First-principles data

Within r2SCAN, with independent particles, Tl₅PbBi₂ in Pbam is found to have a film extinction coefficient at 248 nm of 2.46 and a Re(ñ) of the film at 248 nm of 0.75. Mg₂Ni₂Ta₂O₉ in P3̄c1 was studied in r2SCAN+U with the gap of HSE06, with independent particles, where its film extinction coefficient at 248 nm equals 0.04 and its Re(ñ) of the film at 248 nm equals 2.43. Within r2SCAN, with independent particles, B2 TiFe is found to have a film extinction coefficient at 248 nm of 3.88 and a Re(ñ) of the film at 248 nm of 1.36. Within r2SCAN, with independent particles, Ta2MnAl3 in P63/mmc is found to have a film extinction coefficient at 248 nm of 2.02 and a Re(ñ) of the film at 248 nm of 2.12. Within r2SCAN, with independent particles, Sr₅In₂Bi₆ in Pbam is found to have a film extinction coefficient at 248 nm of 2.25 and a Re(ñ) of the film at 248 nm of 1.46. InSb4Se7 in P-3m1 was studied in r2SCAN+rVV10, with independent particles, where its film extinction coefficient at 248 nm equals 2.44 and its Re(ñ) of the film at 248 nm equals 0.92. Within r2SCAN, with independent particles, Ti3Ga2N in P4132 is found to have a film extinction coefficient at 248 nm of 2.51 and a Re(ñ) of the film at 248 nm of 2.44. zircon gadolinium orthovanadate was studied in r2SCAN with the gap of HSE06, with independent particles, where its film extinction coefficient at 248 nm equals 0.11 and its Re(ñ) of the film at 248 nm equals 2.75. Within r2SCAN, with independent particles, Ti₄WIr₃ in I4/mmm is found to have a film extinction coefficient at 248 nm of 3.41 and a Re(ñ) of the film at 248 nm of 2.23. Within r2SCAN+U with the gap of HSE06, with independent particles, NiFeO(PO4) in Pnma is found to have a film extinction coefficient at 248 nm of 0.43 and a Re(ñ) of the film at 248 nm of 2.13. Within r2SCAN+rVV10 with the gap of HSE06, with independent particles, Bi₂O₂S (bismuth oxysulphide) in I4/mmm is found to have a film extinction coefficient at 248 nm of 2.41 and a Re(ñ) of the film at 248 nm of 3.06. Y₂Zn₁₇ in R3̄m was studied in r2SCAN, with independent particles, where its film extinction coefficient at 248 nm equals 2.93 and its Re(ñ) of the film at 248 nm equals 0.92. Sc8RuAg2 in C2/m was studied in r2SCAN, with independent particles, where its film extinction coefficient at 248 nm equals 1.82 and its Re(ñ) of the film at 248 nm equals 1.35. Within r2SCAN+rVV10, with independent particles, Ba₂Ni₂Cu in R3̄m is found to have a film extinction coefficient at 248 nm of 1.55 and a Re(ñ) of the film at 248 nm of 0.98. Within r2SCAN, with independent particles, SnV₆O₁₂ in R3̄ is found to have a film extinction coefficient at 248 nm of 0.87 and a Re(ñ) of the film at 248 nm of 2.92. Within r2SCAN+U, with independent particles, rutile-type chromium(IV) oxide is found to have a film extinction coefficient at 248 nm of 1.55 and a Re(ñ) of the film at 248 nm of 2.44.